1. Hg2GeSe4 in I-4, +1.5% biaxial strain in the (100) plane: DFT (LDA) energy relative to the unstrained cell 1.548 meV/atom, mean in-plane stress, positive in tension 0.640 GPa
2. orthorhombic GaN₃Sc₂ in Immm, +2.4% [100] uniaxial strain: PET-OMat-S (machine-learned potential) energy relative to the unstrained cell 6.808 meV/atom, uniaxial stress, positive in tension 8.088 GPa
3. monoclinic SSeSn₄Te₂ in P2/m, +3% biaxial strain in (001), no Poisson relaxation: PET-OMAD-S (machine-learned potential) energy relative to the unstrained cell 15.65 meV/atom, mean in-plane stress, positive in tension 2.807 GPa
4. hcp Mg, -2.4% (112̄0) biaxial strain: MACE-MPA-0 (machine-learned potential) energy relative to the unstrained cell 5.544 meV/atom, mean in-plane stress, positive in tension -1.592 GPa
5. Cd2PI in R3m, -1.5% biaxial strain in the (0001) plane: PBE+D3(BJ) energy relative to the unstrained cell 4.577 meV/atom, mean in-plane stress, positive in tension -1.640 GPa
6. paraelectric LiNbO₃ in R3̄c, +2% [11̄00] uniaxial strain: DFT-PBEsol energy relative to the unstrained cell 2.731 meV/atom, uniaxial stress, positive in tension 4.414 GPa
7. NiWO4 in P2/c, +1.2% uniaxial strain along [100]: CHGNet 0.3.0 (machine-learned potential) energy relative to the unstrained cell 0.498 meV/atom, uniaxial stress, positive in tension 1.207 GPa
8. trigonal AlAs₄Ga₃ in P3m1, +0.75% [0001] uniaxial strain: DFT-PBEsol energy relative to the unstrained cell 0.549 meV/atom, uniaxial stress, positive in tension 1.030 GPa
9. rhombohedral Bi₂STe₂ in R3̄m, +1.6% biaxial strain in (0001), no Poisson relaxation: PBE+D3(BJ) energy relative to the unstrained cell 4.470 meV/atom, mean in-plane stress, positive in tension 1.549 GPa
10. cubic AlFe₂V in Fm3̄m, -1% (110) biaxial strain: WC energy relative to the unstrained cell 4.535 meV/atom, mean in-plane stress, positive in tension -5.657 GPa
11. orthorhombic HfSi₄Ta₂Zr in Pmm2, +3% (001) biaxial strain: SevenNet-l3i5 (machine-learned potential) (remark: doubtful: it relaxed to a cell whose proportions differ from the given one's by over 8%) energy relative to the unstrained cell 15.72 meV/atom, mean in-plane stress, positive in tension 4.752 GPa
12. stishovite (SiO2) in P42/mnm, -1.2% uniaxial strain along [110]: DFT-PBEsol energy relative to the unstrained cell 2.040 meV/atom, uniaxial stress, positive in tension -7.090 GPa
13. orthorhombic MgO₄PtTi in Imma, -1% [001] uniaxial strain: DFT-PBEsol energy relative to the unstrained cell 0.404 meV/atom, uniaxial stress, positive in tension -0.918 GPa
14. trigonal Ga₃InS₂Se₂ in P3m1, +1.5% [11̄00] uniaxial strain: r2SCAN+D4 energy relative to the unstrained cell 1.520 meV/atom, uniaxial stress, positive in tension 1.327 GPa
15. rhombohedral Co₄NiSi₁₀ in R3̄m, strained +3% in shear between [11̄00] and [0001]: GFN1-xTB (tight binding) energy relative to the unstrained cell 1.338 meV/atom, shear stress 1.056 GPa
16. rhombohedral AlGa₂InSb₄ in R3m, -1.5% (0001) biaxial strain: PET-MAD-S 1.6 (machine-learned potential) energy relative to the unstrained cell 4.173 meV/atom, mean in-plane stress, positive in tension -1.528 GPa